Q: What does r2SCAN+rVV10 give for GaMnRh$_2$ (space group Fm-3m) (-0.75% axial strain in the [001] direction)?
A: The density of states within about 0.2 eV of the Fermi level is 0.587 states/eV per atom, the mean Fermi velocity is 3.087 10⁵ m/s, the spin polarisation near the Fermi level is 65.23 %, the largest spin moment on one atom is 3.808 μB, the energy relative to the unstrained cell is 0.451 meV/atom and the uniaxial stress, positive in tension is -1.474 GPa.

Q: What does HISS give for CoCuNiSn$_2$ (space group P3m1)?
A: The calculated band gap is 0.00 eV.

Q: What does r2SCAN+SOC give for A15 Mo3Al (space group Pm-3n)?
A: The formation energy is -0.26 eV per atom.

Task: estimate the BLYP result for InNiRuSc (space group F-43m).
Answer: volume 16.9 Å³ per atom

Task: estimate the PBEsol result for AlAs$_2$Ga (space group Pmn2$_1$) (remark: without LO-TO splitting).
Answer: highest zone-center phonon 353 cm⁻¹

Q: What does PBEsol give for stannite-type Cu$_2$GeTe$_4$Zn (remark: without LO-TO splitting)?
A: The highest zone-center phonon is 221 cm⁻¹.

Q: What does HSE06 give for PbS$_3$SnTl$_2$ (space group Cm)?
A: The formation energy is -0.44 eV per atom.

Q: What does HSE06 give for CHf$_4$N$_2$ (space group I-4m2)?
A: The density of states within about 0.2 eV of the Fermi level is 0.467 states/eV per atom.

Task: estimate the PET-OMat-S (machine-learned potential) result for AlGaPt$_5$ (space group P4/mmm).
Answer: shear modulus (Hill average) 62.24 GPa, Young's modulus (Hill average) 167.5 GPa, elastic constant C11 238.1 GPa, elastic constant C12 157.9 GPa, elastic constant C13 156.0 GPa and elastic constant C33 211.2 GPa

Q: What does HSE06 give for CdHgS$_2$ (space group R3m)?
A: The calculated smallest direct gap is 1.044 eV.

Task: estimate the PBEsol result for Fe$_2$Ni$_2$Tl (space group R-3m).
Answer: bulk modulus 158 GPa

Q: What does PBEsol give for Mo$_3$Ta$_2$ (space group Fmmm)?
A: The elastic Debye temperature is 357.6 K.

Q: What does PET-OMat-S (machine-learned potential) give for Y8Si5C (space group I-4) (-1.2% biaxial strain in the (001) plane) (remark: without LO-TO splitting)?
A: The highest zone-center phonon is 372 cm⁻¹.

Q: What does HSE06+D3(BJ) give for MgBi2F8 (space group C2/m)?
A: The volume is 14.1 Å³ per atom.

Q: What does ωB97X give for Al3P2As (space group P3m1) (+2.25% biaxial strain in the (0001) plane)?
A: The calculated band gap is 6.54 eV.

Q: What does HSE06 give for CaCu$_4$Zn$_2$ (space group I4/mmm)?
A: The lowest optical phonon at the zone centre (negative if imaginary) is 93.77 cm⁻¹.

Task: estimate the TM result for ScAlF6 (space group Fm-3m).
Answer: calculated band gap 6.73 eV

Task: estimate the HSE06 result for BaLaZn2Sn2 (space group P-3m1).
Answer: formation energy -0.67 eV per atom

Q: What does optB88-vdW give for AgGaTe2 (space group I-42d) (-2.25% uniaxial strain along [110]) (remark: doubtful: the pseudopotential, basis or grid may have caused an error; without LO-TO splitting)?
A: The highest zone-center phonon is 198 cm⁻¹.

Task: estimate the r2SCAN+D3(BJ)-ATM result for Ir$_2$RuW (space group Ama2) (remark: doubtful).
Answer: density of states within about 0.2 eV of the Fermi level 0.372 states/eV per atom

Q: What does PBEsol give for Mo$_2$W (space group P4/nmm) (lattice fixed to that of TaMo$_2$)?
A: The density of states within about 0.2 eV of the Fermi level is 0.578 states/eV per atom, the Drude plasma energy (mean over directions) is 7.557 eV, the Drude plasma energy (in the basal plane) is 7.635 eV, the Drude plasma energy (along c) is 7.400 eV, the resistivity times mean free path, ρλ (mean over directions) is 7.415 10⁻¹⁶ Ω m² and the resistivity times mean free path, ρλ (in the basal plane) is 7.384 10⁻¹⁶ Ω m².

Q: What does r2SCAN give for BrH$_4$INa$_2$O$_2$ (space group Pmm2)?
A: The mean electronic relative permittivity is 2.593 and the long-wavelength refractive index (mean over directions) is 1.610.

Task: estimate the r2SCAN result for CaNNbO$_2$ (space group P4mm) (remark: doubtful).
Answer: electron effective mass 0.68 electron masses

Task: estimate the HSE06 result for AsGa$_4$PSb$_2$ (space group Pmm2) (+0.75% axial strain in the [010] direction) (remark: without LO-TO splitting).
Answer: highest zone-center phonon 330 cm⁻¹